Simulation summary

When aqueous [CrF(OH)3(H2O)2]⁻ (octahedral, quartet) is calculated with ωB97M-V/SMD//B3LYP-D4 with no outer waters, the bond order between chromium and fluorine from Wiberg analysis is 0.38, the lowest Cr–OH Wiberg bond index is 0.49, the highest Wiberg bond index (WBI) between Cr and a hydroxide ligand is 0.56 and the Wiberg bond order between Cr and coordinated water is 0.21.